When substitutional bismuth on the germanium site in Cu2ZnGeS2Te2 (No. 42) (1 in 4) is calculated with DFT-r2SCAN, the length of lattice vector a is 8.040 angstrom, the lattice constant b is 8.094 angstrom, the cell parameter along the c axis is 11.44 angstrom, the average nearest-neighbor distance at the 4-coordinate dopant site is 2.819 angstrom and the volumetric strain based on volume per atom is 2.752 %.
We ran DFT-r2SCAN on substitutional indium on the silicon site (5-fold site) in La2Pt4CuSi3 (No. 21) (1 in 9) and found that its length of lattice vector a is 6.312 angstrom, its lattice constant b is 6.057 angstrom, its cell parameter along the c axis is 9.798 angstrom, its average nearest-neighbor distance at the 5-coordinate dopant site is 2.733 angstrom and its volumetric strain based on volume per atom is 2.395 %.
We ran r2SCAN+D3(BJ) on V substituting for Bi (3-fold site) in laitakarite (Bi4Se3) (R-3m) (1 in 16) and found that its length of lattice vector a is 4.251 angstrom, its cell parameter along the c axis is 39.82 angstrom, its average nearest-neighbor distance at the 3-coordinate dopant site is 2.821 angstrom and its volumetric strain based on volume per atom is -3.009 %.
When NbVN2 (No. 187) is calculated with DFT-r2SCAN, the length of lattice vector a is 2.879 angstrom and the cell parameter along the c axis is 16.08 angstrom.
We ran DFT-r2SCAN on substitutional phosphorus on the arsenic site (site 4 of 4) in In5Al2N3As4 (No. 160) (8.33% P) and found that its length of lattice vector a is 3.875 angstrom, its cell parameter along the c axis is 67.21 angstrom, its average nearest-neighbor distance at the 4-coordinate dopant site is 2.444 angstrom and its volumetric strain based on volume per atom is -0.529 %.
We ran DFT-r2SCAN on substitutional selenium on the antimony site (site 1 of 3) in Ga4AlSb5 (No. 119) (1 in 15) and found that its length of lattice vector a is 4.342 angstrom, its cell parameter along the c axis is 30.66 angstrom, its average nearest-neighbor distance at the 4-coordinate dopant site is 2.610 angstrom and its volumetric strain based on volume per atom is -0.213 %.
We ran DFT-r2SCAN on substitutional carbon on the germanium site (site 2 of 2) in germanium disulphide (GeS2) (No. 43) (1 in 12) and found that its length of lattice vector a is 10.78 angstrom, its lattice constant b is 22.53 angstrom, its cell parameter along the c axis is 8.050 angstrom, its average nearest-neighbor distance at the 4-coordinate dopant site is 1.850 angstrom and its volumetric strain based on volume per atom is -3.015 %.
When Br substituting for Se (next to 4 Hg) in BeHg3Se2Te2 (Pmm2) (1 in 8) is calculated with DFT-r2SCAN, the length of lattice vector a is 4.267 angstrom, the lattice constant b is 4.356 angstrom, the cell parameter along the c axis is 12.73 angstrom, the average nearest-neighbor distance at the 4-coordinate dopant site is 3.009 angstrom and the volumetric strain based on volume per atom is 1.955 %.
We ran DFT-r2SCAN on Ge substituting for C in HfTa2AlC2 (P63/mmc) (1 in 16) and found that its length of lattice vector a is 3.174 angstrom, its cell parameter along the c axis is 19.28 angstrom, its average nearest-neighbor distance at the 6-coordinate dopant site is 2.428 angstrom and its volumetric strain based on volume per atom is 2.258 %.
We ran DFT-PBEsol on a (11-20)-oriented slab of FrCrSe2 (about 8 Å thick (on the ordered crystal's own axes)) and found that its length of lattice vector a is 6.712 angstrom, its lattice constant b is 8.264 angstrom, its mean nearest-neighbour distance is 2.717 angstrom and its thickness t measured between outermost atomic centres is 7.168 angstrom.
When Ba3Ca (No. 187) is calculated with DFT-r2SCAN, the length of lattice vector a is 4.353 angstrom, the cell parameter along the c axis is 14.43 angstrom, the density ρ is 3.170 g/cc, the mean nearest-neighbour distance is 4.297 angstrom and the shortest nearest-neighbor distance is 4.278 angstrom.
When Zr2CoNi3Si4 (P-4m2) is calculated with DFT-PBEsol, the length of lattice vector a is 3.753 angstrom and the cell parameter along the c axis is 9.436 angstrom.
We ran DFT-PBEsol on Lu substituting for Sn in stannite Cu2CdSnS4 (I-42m) (1 in 4) and found that its length of lattice vector a is 5.520 angstrom, its cell parameter along the c axis is 10.92 angstrom, its average nearest-neighbor distance at the 4-coordinate dopant site is 2.520 angstrom and its volumetric strain based on volume per atom is 0.452 %.
When K3AuBr2 (No. 71) is calculated with DFT-HSE06, the length of lattice vector a is 4.740 angstrom, the lattice constant b is 6.732 angstrom, the cell parameter along the c axis is 14.33 angstrom, the density ρ is 3.443 g/cc, the mean nearest-neighbour distance is 3.332 angstrom and the mean K–neighbor distance (6 nearest neighbors) is 3.365 angstrom.
When Ga6TeSe5 (No. 156) is calculated with r2SCAN+D3(BJ), the length of lattice vector a is 3.812 angstrom and the cell parameter along the c axis is 24.27 angstrom.
We ran DFT-r2SCAN on In7AlP2As6 (No. 25) and found that its length of lattice vector a is 4.239 angstrom, its lattice constant b is 8.538 angstrom and its cell parameter along the c axis is 11.93 angstrom.
When Cu8Zn4Sn4SeS15 (No. 8) is calculated with DFT-HSE06, the length of lattice vector a is 12.71 angstrom, the lattice constant b is 15.35 angstrom and the cell parameter along the c axis is 9.235 angstrom.
We ran DFT-r2SCAN on S substituting for O (2-fold site) in Sc2V2O7 (C2/m) (14.3% S) and found that its length of lattice vector a is 6.804 angstrom, its lattice constant b is 8.740 angstrom, its cell parameter along the c axis is 5.208 angstrom, its average nearest-neighbor distance at the 2-coordinate dopant site is 2.134 angstrom and its volumetric strain based on volume per atom is 7.422 %.
We ran r2SCAN+D3(BJ) on substitutional rhodium on the platinum site in PtSSe (No. 166) (1 in 8) and found that its length of lattice vector a is 3.618 angstrom, its cell parameter along the c axis is 31.42 angstrom, its average nearest-neighbor distance at the 6-coordinate dopant site is 2.426 angstrom and its volumetric strain based on volume per atom is -2.266 %.
We ran DFT-r2SCAN on MgPt2Ga2 (No. 59) (remark: doubtful: the k-mesh, or the interpolation on it, may be too coarse) and found that its length of lattice vector a is 4.017 angstrom and its cell parameter along the c axis is 9.687 angstrom.
When substitutional tellurium on the antimony site in BaMg2Sb2 (No. 15) (1 in 16) is calculated with DFT-PBEsol, the length of lattice vector a is 11.40 angstrom, the lattice constant b is 8.426 angstrom, the cell parameter along the c axis is 8.017 angstrom, the average nearest-neighbor distance at the 4-coordinate dopant site is 2.909 angstrom and the volumetric strain based on volume per atom is -0.002 %.
When Ca4Sn2N (No. 141) is calculated with DFT-r2SCAN, the length of lattice vector a is 4.873 angstrom and the cell parameter along the c axis is 28.96 angstrom.
We ran DFT-r2SCAN on substitutional copper on the zinc site (6-fold site) in Zn2VO4 (No. 74) (1 in 8) (remark: doubtful) and found that its length of lattice vector a is 5.859 angstrom, its lattice constant b is 5.887 angstrom, its cell parameter along the c axis is 8.548 angstrom, its average nearest-neighbor distance at the 6-coordinate dopant site is 2.088 angstrom and its volumetric strain based on volume per atom is -0.256 %.
We ran DFT-PBEsol on AgGa7 (Fm-3m) and found that its length of lattice vector a is 8.227 angstrom.